Calculated properties

crystal  symmetry  method  volume [Å³/atom]
N4 Si3 Sr1  P31c  r²SCAN  12.4
LiBi2OsO6  P21/c  r²SCAN  12.4